Simulation summary

Cd4SrBaAs4 (space group P-3m1), at p = 1 GPa | r2SCAN | computed bandgap: 0.7 eV